DFT results

AgCuNi$_{2}$O$_{4}$ [P$\bar{6}$m2, No. 187]
functional: HSE06
net magnetization: 0.25 Bohr magnetons per atom